Simulation summary

Within DFT-r2SCAN, scandium copper germanide (ScCuGe) (space group No. 186) is found to have a shear modulus of 76.0 GPa, a Young's modulus (Y) of 186 GPa, a Poisson ratio of 0.22, a density of 6.15 g/cm3, a B of 110 GPa and a universal anisotropic index of 0.09.
DyP2Se6Tl (space group No. 4) was studied in r2SCAN+rVV10, where its shear modulus equals 15.7 GPa, its Young's modulus (Y) equals 40.1 GPa, its Poisson ratio equals 0.27, its density equals 5.81 g/cm3, its B equals 28.9 GPa and its universal anisotropic index equals 0.55.
Y4InSn3 (space group Pmm2) was studied in DFT-r2SCAN, where its shear modulus equals 38.7 GPa, its Young's modulus (Y) equals 97.5 GPa, its Poisson ratio equals 0.26, its density equals 6.19 g/cm3, its B equals 68.2 GPa and its universal anisotropic index equals 1.3.
Within DFT-r2SCAN, Ta5NbIr2 (space group P-4m2) is found to have a shear modulus of 132 GPa, a Young's modulus (Y) of 338 GPa, a Poisson ratio of 0.28, a density of 16.9 g/cm3, a B of 256 GPa and a universal anisotropic index of 0.50.
Within DFT-r2SCAN, silver platinum sulfide (AgPt2S3) (space group No. 164) is found to have a shear modulus of 24.2 GPa, a Young's modulus (Y) of 65.2 GPa, a Poisson ratio of 0.35, a density of 8.78 g/cm3, a B of 66.2 GPa and a universal anisotropic index of 2.0.
Pd5SbSe (space group P4/mmm) was studied in DFT-r2SCAN, where its shear modulus equals 26.9 GPa, its Young's modulus (Y) equals 75.7 GPa, its Poisson ratio equals 0.41, its density equals 10.3 g/cm3, its B equals 138 GPa and its universal anisotropic index equals 1.4.
Cr2PdPt6 (space group C2/m) was studied in DFT-r2SCAN, where its shear modulus equals 87.3 GPa, its Young's modulus (Y) equals 232 GPa, its Poisson ratio equals 0.33, its density equals 17.2 g/cm3, its B equals 225 GPa and its universal anisotropic index equals 0.39.
Within r2SCAN+U, Cl2Ni7O18Te6 (space group No. 148) is found to have a shear modulus of 22.4 GPa, a Young's modulus (Y) of 59.1 GPa, a Poisson ratio of 0.32, a density of 5.22 g/cm3, a B of 53.1 GPa and a universal anisotropic index of 2.3.